Simulation summary

Rb2PdH6 (Fm-3m), neutral H interstitial, 36-atom cell; r2SCAN+D3(BJ); net spin magnetisation per cell 1 Bohr magnetons; highest spin moment of any atom 0.199 Bohr magnetons
monoclinic Al3B5N5P3 (Cm), B(i)^0 center, periodic cell with 32 atoms; rVV10 (remark: doubtful); net spin magnetisation per cell 0.241 Bohr magnetons; highest spin moment of any atom 0.059 Bohr magnetons
monoclinic Pd3VTe8 (C2/m), P(Te) center (site 1 of 3), 1 of 24 replaced; HISS (remark: not the ground state); net spin magnetisation per cell 7.481 Bohr magnetons; highest spin moment of any atom 2.568 Bohr magnetons
scheelite-type VYO4, H(O) center, H doping level: 12.5%; r2SCAN+D3(BJ)-ATM; net spin magnetisation per cell 1 Bohr magnetons; highest spin moment of any atom 0.763 Bohr magnetons
triclinic Ga2HgS2Se2 (P1), V(Ga)^0 center (site 1 of 2), periodic cell with 35 atoms; r2SCAN meta-GGA; net spin magnetisation per cell 1 Bohr magnetons; highest spin moment of any atom 0.377 Bohr magnetons
monoclinic NiC2N2S2 (C2/m), Fe(Ni) center, 1 of 4 replaced; rVV10; net spin magnetisation per cell 6 Bohr magnetons; highest spin moment of any atom 1.310 Bohr magnetons
tetragonal In2MgGeN4 (I-42m), Cu(Mg) center, 1 of 5 replaced; DFT (PBEsol); net spin magnetisation per cell 1 Bohr magnetons; highest spin moment of any atom 0.444 Bohr magnetons
thortveitite-type Sc2Ge2O7 (C2/m), Bi substituting for Ge, 1 in 6; DFT (PBEsol); net spin magnetisation per cell 1 Bohr magnetons; highest spin moment of any atom 0.215 Bohr magnetons
2H-CrS2, V(Cr)^0 center, periodic cell with 24 atoms; rVV10; net spin magnetisation per cell 2 Bohr magnetons; highest spin moment of any atom 0.700 Bohr magnetons
cubic AlSb, Na(Al) center, 1 of 16 replaced; HSE06 hybrid DFT (remark: doubtful); net spin magnetisation per cell 0.250 Bohr magnetons; highest spin moment of any atom 0.028 Bohr magnetons
monoclinic V2CaO6 (C2/m), Cr(V) center, Cr doping level: 25%; WC; net spin magnetisation per cell 1 Bohr magnetons; highest spin moment of any atom 0.884 Bohr magnetons
tetragonal WNa2O4 (I4_1/amd), Ta(W) center, 1 of 4 replaced; LAK; net spin magnetisation per cell 1 Bohr magnetons; highest spin moment of any atom 0.211 Bohr magnetons
orthorhombic In8FeY2 (Cmmm), Hg(In) center (site 2 of 3), 1 of 24 replaced; MGGAC (remark: doubtful: the cells may be in different spin or electronic states, so their differences needn't come from the stated change); net spin magnetisation per cell 6.055 Bohr magnetons
half-Heusler PtTiGe (F-43m), Na(Ge) center, 1 of 8 replaced; r2SCAN meta-GGA (remark: doubtful: the moment doesn't fit the electron count, so bands are partly filled on this k-mesh); net spin magnetisation per cell 1.667 Bohr magnetons; highest spin moment of any atom 0.482 Bohr magnetons
tetragonal MnSrBaO4 (I4mm), La(Sr) center, 1 of 4 replaced; r2SCAN+rVV10; net spin magnetisation per cell 1 Bohr magnetons; highest spin moment of any atom 3.031 Bohr magnetons
tetragonal AgKF4 (I4/mcm), V(K)^0 center, periodic cell with 24 atoms; TM; net spin magnetisation per cell 1 Bohr magnetons; highest spin moment of any atom 0.101 Bohr magnetons